{"formula": "NbNiTa(100) slab", "sg": "No. 70", "case": "5.0 Å thick film", "xc": "SG4", "calculated band-gap energy [eV]": 0.00}
{"formula": "MnRhIrSi", "sg": "F-43m", "xc": "DFT-r2SCAN", "calculated band-gap energy [eV]": 0.00}